DFT results

HfZrVSe$_{6}$ (space group R3, No. 146)
functional: optB88-vdW
net magnetization: 0.12 μ_B/atom